Calculated properties

1. K2FeAlO4 (I-4): r²SCAN+U density 3.09 g/cm³, energy above competing phases 36 meV/atom
2. Zn3InP3 (P42/nmc): r2SCAN density 4.67 g/cm³, energy above competing phases 13 meV/atom, cohesive energy 2.72 eV/atom
3. ZrPd2Pt (P4/mmm): r2SCAN density 12.84 g/cm³, energy above competing phases 8 meV/atom, states at Fermi level 0.19 per eV per atom
4. AgGeSbS3 (P21/c): r2SCAN density 4.67 g/cm³, energy above competing phases 63 meV/atom, cohesive energy 3.26 eV/atom
5. Mg8Ni3Mn2O13 (P1): r2SCAN density 4.65 g/cm³, energy above competing phases 49 meV/atom, cohesive energy 5.11 eV/atom
6. Ni3O4 (Fd-3m): r2SCAN density 5.98 g/cm³, cohesive energy 4.74 eV/atom, states at Fermi level 0.448 per eV per atom
7. Li4ZnGa2 (Cmcm): r2SCAN density 3.75 g/cm³, energy above competing phases 14 meV/atom, cohesive energy 2.24 eV/atom, states at Fermi level 0.25 per eV per atom
8. Hg2CdZnTe4 (P-42m): r²SCAN+rVV10 density 6.87 g/cm³, energy above competing phases 10 meV/atom, cohesive energy 2.15 eV/atom
9. bismuth scandium oxide (BiScO3) (Pnma): r2SCAN density 7.67 g/cm³, energy above competing phases 36 meV/atom, cohesive energy 5.50 eV/atom
10. Sc3B4Se (P-6m2): PBEsol density 4.47 g/cm³, energy above competing phases 86 meV/atom, states at Fermi level 0.39 per eV per atom
11. NiZnAl4 (P4/nbm): r2SCAN density 4.40 g/cm³, energy above competing phases 44 meV/atom, cohesive energy 3.65 eV/atom, states at Fermi level 0.36 per eV per atom
12. W2RuB12 (Immm): SCAN density 7.87 g/cm³, states at Fermi level 0.12 per eV per atom
13. V7Fe17Ga8 (I4mm): r2SCAN density 7.95 g/cm³, energy above competing phases 30 meV/atom, cohesive energy 4.35 eV/atom, states at Fermi level 0.36 per eV per atom
14. barium molybdate(VI) (BaMoO4) (P21/c): r²SCAN+U density 5.49 g/cm³, energy above competing phases 65 meV/atom [experiment: BaMoO4 (scheelite, I41/a): density = 4.975 g/cm³]
15. alpha-cadmium diphosphide: r2SCAN density 4.13 g/cm³, energy above competing phases -45 meV/atom, cohesive energy 2.82 eV/atom [experiment: density = 4.19 g/cm³ (α, single crystal, directly measured density)]
16. YMgNi2 (Fm-3m): r2SCAN density 5.76 g/cm³, energy above competing phases 120 meV/atom, cohesive energy 3.97 eV/atom, states at Fermi level 0.69 per eV per atom
17. SrHgZn4 (P-6m2): r2SCAN density 7.69 g/cm³, energy above competing phases 103 meV/atom, cohesive energy 1.57 eV/atom, states at Fermi level 0.35 per eV per atom
18. Cs3KHf2O6 (P63/mcm): r2SCAN density 6.96 g/cm³, energy above competing phases 136 meV/atom, cohesive energy 5.30 eV/atom
19. MgHf2RhPd2Sb3 (P3m1): r2SCAN density 9.38 g/cm³, energy above competing phases 14 meV/atom, cohesive energy 4.83 eV/atom
20. CeZr7O16 (I-4m2): r2SCAN density 6.19 g/cm³, energy above competing phases 39 meV/atom, cohesive energy 7.42 eV/atom
21. elemental tantalum (Ta) (Im-3m): r2SCAN density 16.65 g/cm³, energy above competing phases 9 meV/atom, cohesive energy 7.96 eV/atom, states at Fermi level 1.23 per eV per atom [experiment: density = 16.6 g/cm³ (bulk), cohesive energy = 185 kcal/mol (298 K)]
22. LiMgAlF6 (P42nm): r2SCAN density 3.18 g/cm³, energy above competing phases -11 meV/atom, cohesive energy 5.07 eV/atom
23. WSeS (P-3m1): r²SCAN+D4 density 8.26 g/cm³, energy above competing phases 19 meV/atom
24. ZnBe2V2O8 (P-3): r2SCAN density 3.63 g/cm³, energy above competing phases 15 meV/atom, cohesive energy 5.68 eV/atom
25. RaPo (Fm-3m): r2SCAN density 7.12 g/cm³, energy above competing phases -270 meV/atom, cohesive energy 3.59 eV/atom
26. Zr5ReOs4 (P4/mmm), no spin: r2SCAN density 13.25 g/cm³, cohesive energy 7.35 eV/atom, states at Fermi level 0.227 per eV per atom
27. TaPtGa (P63/mmc): r2SCAN density 15.69 g/cm³, energy above competing phases 131 meV/atom, cohesive energy 6.05 eV/atom, states at Fermi level 0.62 per eV per atom
28. Fe3Al4Si (P4/mmm): r2SCAN density 5.31 g/cm³, energy above competing phases 38 meV/atom, cohesive energy 4.36 eV/atom
29. CeHfO4 (I41/a): r2SCAN density 8.50 g/cm³, energy above competing phases 70 meV/atom, cohesive energy 7.31 eV/atom
30. NaGeB6 (Imma): r2SCAN density 3.44 g/cm³, energy above competing phases 106 meV/atom, cohesive energy 5.26 eV/atom
31. Sr6Ca2YO9 (P-3m1): r²SCAN+rVV10 density 4.91 g/cm³, energy above competing phases 56 meV/atom, cohesive energy 5.64 eV/atom, states at Fermi level 0.08 per eV per atom
32. LiHf2N3 (Immm): r2SCAN density 9.93 g/cm³, energy above competing phases -103 meV/atom, cohesive energy 6.56 eV/atom